| Crystal | Space group | Case | Functional | Remark | Result |
|---|---|---|---|---|---|
| TiSi2O6 | C222 | neutral Si vacancy, 36-atom cell, from the pure elements | GGA-PBE | doubtful: it includes the strain energy of another functional's geometry | formation enthalpy 12.8 eV |
| VGaSb | P3112 | (0001) surface, 9.3 Å film | GGA-PBEsol | - | magnetization M 0.3 μB per atom |
| AuKORb2 | P4/mmm, tetragonal | - | GGA-PBEsol | - | bulk elastic modulus 20 GPa |
| IrZr2 (101) surface | I4/mcm, tetragonal | 10.6 Å thin film | GGA-PBEsol | - | workfunction 3.8 eV |